Simulation summary

r2SCAN gives an O atom (bonded to 4 In; 3.02 Å from the defect) at interstitial H (charge -1; as H on metal; nearest metals In at 1.9 Å, In at 2.0 Å, In at 2.8 Å, In at 2.8 Å and In at 3.3 Å) in amorphous In2O3 (remark: such values missed their lab check; a learned potential made the glass; usually not the lowest form at this charge) a ¹⁷O NMR quadrupolar coupling parameter C_Q of 2.26 MHz and an electric field gradient asymmetry parameter of 0.12.
LAK on r²SCAN geometries predicts that an O atom (bonded to 1 In, 2 Ga and 1 Zn at 1.88 to 2.08 Å) in InGaZnO4 quenched into the amorphous state at 270 K ps⁻¹ (defect-free, melt-quenched sample 4) (remark: such values missed their lab check; a learned potential made the glass) has a ¹⁷O NMR quadrupolar coupling parameter C_Q of 1.91 MHz.
r2SCAN predicts that an O atom (neighbours Ga at 1.82 Å (which has 3 O), Zn at 1.93 Å (4 O), In at 2.08 Å (5 O); 2.62 Å from the defect) at an O vacancy holding one H (charge +1; as H on metal; the missing O was bonded to 1 In and 2 Ga; nearest metals Ga at 1.8 Å, In at 1.9 Å, Ga at 2.2 Å, Ga at 3.6 Å and Ga at 3.7 Å) in amorphous multicomponent oxide with In, Ga and Zn cations in a mole ratio of 1:2:1 (remark: such values missed their lab check; a learned potential made the glass; includes a lasting rearrangement of the glass) has a ¹⁷O NMR quadrupolar coupling parameter C_Q of 6.00 MHz and an electric field gradient asymmetry parameter of 0.77.
r2SCAN gives an O atom (bonded to 4 In; 2.95 Å from the defect) at interstitial H (charge -1; as H on metal; nearest metals In at 1.8 Å, In at 2.1 Å, In at 3.1 Å, In at 3.5 Å and In at 3.7 Å) in indium gallium oxide (amorphous, 3 In per 1 Ga) (remark: such values missed their lab check; a learned potential made the glass; usually not the lowest form at this charge; the sign means little, as η is near 1) a ¹⁷O NMR quadrupolar coupling parameter C_Q of 2.56 MHz and an electric field gradient asymmetry parameter of 0.92.
LAK on r²SCAN geometries predicts that an O atom (bonded to 2 In and 2 Zn at 1.94 to 2.37 Å) in amorphous multicomponent oxide with In, Ga and Zn cations in a mole ratio of 5:1:3 (defect-free, melt-quenched sample 4) (remark: such values missed their lab check; a learned potential made the glass) has a ¹⁷O NMR quadrupolar coupling parameter C_Q of 2.29 MHz.
r2SCAN gives an O atom (bonded to 1 In and 2 Ga; 3.95 Å from the defect) at interstitial H (charge -1; as H on metal; nearest metals In at 1.8 Å, In at 2.1 Å, Zn at 2.6 Å, Ga at 3.1 Å and In at 3.2 Å) in amorphous multicomponent oxide with In, Ga and Zn cations in a mole ratio of 3:1:2 (remark: such values missed their lab check; a learned potential made the glass; usually not the lowest form at this charge) a ¹⁷O NMR quadrupolar coupling parameter C_Q of 4.94 MHz and an electric field gradient asymmetry parameter of 0.77.
HSE06 on r²SCAN geometries gives an O atom (bonded to 2 Ga and 1 Zn; 2.53 Å from the defect) at an O vacancy (charge 0; the missing O was bonded to 2 Ga and 1 Zn; nearest metals Ga at 1.6 Å, Ga at 1.8 Å, Zn at 2.5 Å, Ga at 3.0 Å and Ga at 3.3 Å) in gallium zinc oxide (amorphous, 5 Ga per 1 Zn) (remark: such values missed their lab check; a learned potential made the glass) a ¹⁷O NMR quadrupolar coupling parameter C_Q of 5.87 MHz.
r2SCAN predicts that an O atom (bonded to 3 In and 1 Zn at 1.96 to 2.33 Å) in amorphous multicomponent oxide with In, Ga and Zn cations in a mole ratio of 2:1:2 (defect-free, melt-quenched sample 1) (remark: such values missed their lab check; a learned potential made the glass) has a ¹⁷O NMR quadrupolar coupling parameter C_Q of -2.15 MHz and an electric field gradient asymmetry parameter of 0.87.
LAK on r²SCAN geometries predicts that an O atom (bonded to 3 Ga; 3.48 Å from the defect) at an O vacancy holding one H (charge -1; as H on metal; the missing O was bonded to 3 Ga; nearest metals Ga at 1.3 Å, Ga at 1.8 Å, Ga at 2.5 Å, Ga at 3.0 Å and Ga at 3.1 Å) in non-crystalline Ga2O3 (remark: such values missed their lab check; a learned potential made the glass; metals trap two of the electrons, and in HSE06 such forms are almost never as stable as charge +1) has a ¹⁷O NMR quadrupolar coupling parameter C_Q of 5.65 MHz.
r2SCAN predicts that an O atom (bonded to 1 Ga and 3 Zn; 3.81 Å from the defect) at an O vacancy holding one H (charge +1; as H on metal; the missing O was bonded to 1 Ga and 2 Zn; nearest metals Ga at 1.9 Å, Zn at 2.0 Å, Zn at 2.6 Å, Zn at 2.8 Å and Zn at 2.9 Å) in gallium zinc oxide (amorphous, 1 Ga per 5 Zn) (remark: such values missed their lab check; a learned potential made the glass; includes a lasting rearrangement of the glass) has a ¹⁷O NMR quadrupolar coupling parameter C_Q of -2.87 MHz and an electric field gradient asymmetry parameter of 0.22.
r2SCAN predicts that an O atom (bonded to 4 In; 3.62 Å from the defect) at an O vacancy (charge 0; the missing O was bonded to 4 In; nearest metals In at 1.6 Å, In at 2.0 Å, In at 2.2 Å, In at 2.6 Å and Ga at 3.7 Å) in amorphous multicomponent oxide with In, Ga and Zn cations in a mole ratio of 4:1:1 (remark: such values missed their lab check; a learned potential made the glass; it may ionize in a larger cell; the sign means little, as η is near 1) has a ¹⁷O NMR quadrupolar coupling parameter C_Q of -0.93 MHz and an electric field gradient asymmetry parameter of 0.98.
r²SCAN with semicore states gives an O atom (bonded to 1 Ga and 2 Zn at 1.83 to 1.92 Å) in amorphous In-Ga-Zn oxide (In:Ga:Zn = 1:3:6) (defect-free, quenched sample 4) (remark: such values missed their lab check; a learned potential made the glass) a ¹⁷O NMR quadrupolar coupling parameter C_Q of -4.48 MHz.
r2SCAN gives an O atom (bonded to 4 In; 3.22 Å from the defect) at interstitial H (charge -1; as H on metal; nearest metals In at 1.8 Å, In at 2.6 Å, In at 2.7 Å, In at 3.0 Å and In at 3.1 Å) in amorphous In-Zn oxide (In:Zn = 5:1) (remark: such values missed their lab check; a learned potential made the glass; usually not the lowest form at this charge) a ¹⁷O NMR quadrupolar coupling parameter C_Q of 2.19 MHz and an electric field gradient asymmetry parameter of 0.89.
HSE06 on r²SCAN geometries predicts that an O atom (bonded to 3 In and 1 Zn at 2.00 to 2.46 Å) in amorphous multicomponent oxide with In, Ga and Zn cations in a mole ratio of 2:1:3 (defect-free, melt-quenched sample 1) (remark: such values missed their lab check; a learned potential made the glass) has a ¹⁷O NMR quadrupolar coupling parameter C_Q of 4.43 MHz.
LAK on r²SCAN geometries gives an O atom (bonded to 1 In, 1 Ga and 1 Zn; 3.99 Å from the defect) at interstitial H (charge +1; as a hydroxyl; nearest metals Zn at 2.5 Å, Zn at 2.5 Å, In at 2.5 Å, Ga at 2.8 Å and Ga at 2.8 Å) in amorphous multicomponent oxide with In, Ga and Zn cations in a mole ratio of 4:2:3 (remark: such values missed their lab check; a learned potential made the glass) a ¹⁷O NMR quadrupolar coupling parameter C_Q of 4.19 MHz.
LAK on r²SCAN geometries gives an O atom (bonded to 2 Ga and 1 Zn; 3.35 Å from the defect) at an O vacancy holding two H (charge +2; as one H on metal and a hydroxyl; the missing O was bonded to 2 In, 1 Ga and 1 Zn; nearest metals Ga at 1.9 Å, Zn at 2.4 Å, In at 2.7 Å, In at 3.0 Å and In at 3.7 Å) in amorphous multicomponent oxide with In, Ga and Zn cations in a mole ratio of 3:2:1 (remark: such values missed their lab check; a learned potential made the glass) a ¹⁷O NMR quadrupolar coupling parameter C_Q of 2.90 MHz.
LAK on r²SCAN geometries predicts that an O atom (bonded to 2 Ga and 1 Zn; 3.43 Å from the defect) at an O vacancy (charge 0; the missing O was bonded to 1 In and 2 Zn; nearest metals In at 1.8 Å, Zn at 1.8 Å, Zn at 2.2 Å, Zn at 2.8 Å and In at 3.4 Å) in amorphous multicomponent oxide with In, Ga and Zn cations in a mole ratio of 1:1:2 (remark: such values missed their lab check; a learned potential made the glass) has a ¹⁷O NMR quadrupolar coupling parameter C_Q of 4.02 MHz.
r2SCAN predicts that an O atom (bonded to 2 In and 1 Ga; 2.99 Å from the defect) at an O vacancy (charge +2; the missing O was bonded to 1 In and 2 Ga; nearest metals Ga at 1.7 Å, Ga at 1.8 Å, In at 2.1 Å, Ga at 3.0 Å and Ga at 3.2 Å) in indium gallium oxide (amorphous, 1 In per 1 Ga) (remark: such values missed their lab check; a learned potential made the glass) has a ¹⁷O NMR quadrupolar coupling parameter C_Q of 5.28 MHz and an electric field gradient asymmetry parameter of 0.45.
HSE06 on r²SCAN geometries predicts that an O atom (bonded to 2 In and 2 Zn; 2.86 Å from the defect) at interstitial H (charge -1; as a hydroxyl; nearest metals In at 2.2 Å, Zn at 2.4 Å, Zn at 2.5 Å, In at 2.5 Å and In at 2.9 Å) in amorphous In-Ga-Zn oxide (In:Ga:Zn = 5:1:6) (remark: such values missed their lab check; a learned potential made the glass; metals trap two of the electrons, and in HSE06 such forms are almost never as stable as charge +1; includes a lasting rearrangement of the glass) has a ¹⁷O NMR quadrupolar coupling parameter C_Q of 4.61 MHz.
r2SCAN gives an O atom (bonded to 3 Ga; 2.83 Å from the defect) at an O vacancy holding two H (charge 0; as two H on metals; the missing O was bonded to 3 Ga; nearest metals Ga at 1.9 Å, Ga at 2.0 Å, Ga at 2.4 Å, Ga at 3.3 Å and Ga at 3.4 Å) in amorphous Ga-Zn oxide (Ga:Zn = 2:1) (remark: such values missed their lab check; a learned potential made the glass) a ¹⁷O NMR quadrupolar coupling parameter C_Q of 5.99 MHz and an electric field gradient asymmetry parameter of 0.33.
LAK on r²SCAN geometries gives an O atom (bonded to 4 In; to 3 In without the defect; 3.81 Å from the defect) at an O vacancy (charge +2; the missing O was bonded to 4 In; nearest metals In at 2.0 Å, In at 2.1 Å, In at 2.3 Å, In at 2.6 Å and In at 3.4 Å) in amorphous In-Zn oxide (In:Zn = 2:1) (remark: such values missed their lab check; a learned potential made the glass) a ¹⁷O NMR quadrupolar coupling parameter C_Q of 1.30 MHz.
LAK on r²SCAN geometries gives an O atom (bonded to 3 In and 1 Ga; 2.97 Å from the defect) at an O vacancy (charge 0; the missing O was bonded to 4 In; nearest metals In at 1.7 Å, In at 2.3 Å, In at 2.6 Å, In at 2.7 Å and Ga at 3.4 Å) in amorphous multicomponent oxide with In, Ga and Zn cations in a mole ratio of 10:1:1 (remark: such values missed their lab check; a learned potential made the glass; it may ionize in a larger cell) a ¹⁷O NMR quadrupolar coupling parameter C_Q of 1.09 MHz.
r2SCAN predicts that an O atom (bonded to 3 In and 1 Ga; 3.77 Å from the defect) at interstitial H (charge +1; as a hydroxyl; nearest metals Ga at 2.5 Å, In at 2.6 Å, In at 2.6 Å, Zn at 2.8 Å and In at 2.9 Å) in amorphous multicomponent oxide with In, Ga and Zn cations in a mole ratio of 2:1:1 (remark: such values missed their lab check; a learned potential made the glass) has a ¹⁷O NMR quadrupolar coupling parameter C_Q of 2.62 MHz and an electric field gradient asymmetry parameter of 0.40.
r2SCAN gives an O atom (bonded to 3 Ga; 3.47 Å from the defect) at an O vacancy holding one H (charge +1; as H on metal; the missing O was bonded to 3 Ga; nearest metals Ga at 2.0 Å, Ga at 2.2 Å, Ga at 2.7 Å, Ga at 3.0 Å and Ga at 3.3 Å) in amorphous In-Ga oxide (In:Ga = 1:5) (remark: such values missed their lab check; a learned potential made the glass; includes a lasting rearrangement of the glass) a ¹⁷O NMR quadrupolar coupling parameter C_Q of 5.20 MHz and an electric field gradient asymmetry parameter of 0.48.
r2SCAN predicts that an O atom (bonded to 1 In and 3 Zn at 1.91 to 2.08 Å) in indium zinc oxide (amorphous, 1 In per 3 Zn) (defect-free, melt-quenched sample 3) (remark: such values missed their lab check; a learned potential made the glass; the sign means little, as η is near 1) has a ¹⁷O NMR quadrupolar coupling parameter C_Q of -1.73 MHz and an electric field gradient asymmetry parameter of 0.95.